Simulation summary

- Al1 N3 Sc2 (#47): hybrid DFT (HSE06) formation energy -1.72 eV atom⁻¹
- AuBiAs (P3m1): RPA@r²SCAN formation energy 0.09 eV atom⁻¹
- Ga1 La2 Pd1 (#38): hybrid DFT (HSE06) (remark: doubtful: it includes the strain energy of another functional's geometry) formation energy -0.75 eV atom⁻¹
- B1 Ca1 Pt3 (#99): hybrid DFT (HSE06) formation energy -0.79 eV atom⁻¹